crystal  case  method  remark  result
thermal ALD of RhSi on Si-terminated MnP-type RhSi(011) (axes b < a < c) from Rh(CH2CHCH2)(CO)2, then Si3H8  doses: 10 Pa for 2 s then 100 Pa for 10 s, with 5 s purges  a mean-field microkinetic model on RPBE//rev-vdW-DF2 (worse than guessing on published processes)  this model missed its lab check; growth from the precursor alone may be false; the model has no sink for the precursor's carbon, so any that stays limits growth; self-limited growth, off the film's composition, with solid C favoured  net per-cycle Rh growth at 200 °C 0.61 atoms/nm²; net per-cycle Si growth at 200 °C 0.30 atoms/nm²
thermal ALD of Rh on Rh(111) from Rh(acac)(CO)2, then B2H6  doses: 10 Pa for 2 s then 100 Pa for 10 s, with 5 s purges, acac: acetylacetonate  a mean-field microkinetic model on optB88-vdW//rev-vdW-DF2 (worse than guessing on published processes)  this model missed its lab check; the model has no sink for the precursor's carbon, so any that stays limits growth; saturation is unsure, as dense layers rebuild the surface; unlimited, CVD-like growth from an endless supply of gas, with solid B favoured  net per-cycle Rh growth at 200 °C 0.32 atoms/nm²